DFT results

formula & space group & theory & result \\
\hline
Pd$_9$YLa$_2$ & P4/mmm & DFT-r2SCAN & volume per atom 18.1 A^3/atom \\
Au$_2$PdRhBa$_6$ & R3 & DFT-r2SCAN & bulk modulus 23 GPa \\